Calculated properties

1. MgScIrSi (space group F-43m): MS0 calculated bandgap energy 0.75 eV
2. CdSn2O2Br2 (space group C2/m): rVV10 calculated bandgap energy 1.81 eV
3. 1T-zirconium disulfide: LDA calculated bandgap energy 0.75 eV; vs measured: band gap = 1.68 eV (C6, indirect)
4. La₂Ni₂AsP (space group Amm2): vdW-DF2 calculated bandgap energy 0.00 eV
5. Sc₃InY₂N₆ (space group P3m1): GW (G0W0 from HSE06) calculated bandgap energy 1.43 eV
6. V2W2O11 (space group R-3m): rVV10 calculated bandgap energy 0.69 eV
7. Zn₂Mg₂SeTe₃ (space group R3m), uniaxial strain ε = -1% along [112̄0]: mTASK calculated bandgap energy 3.09 eV
8. NaOsF6 (space group R-3m): HSE12 calculated bandgap energy 4.24 eV
9. Zr6PtZn (space group Pm-3): HSE06 calculated bandgap energy 0.00 eV
10. PdInAgCu (space group P4mm), in the PdAuAgCu lattice: PBEsol calculated bandgap energy 0.00 eV
11. Mg₆SnAl (space group P4/mmm), in the Mg₆GaAl lattice: M06-SX calculated bandgap energy 0.00 eV
12. Mg₂Y (space group Fd3̄m): HSE12s calculated bandgap energy 0.00 eV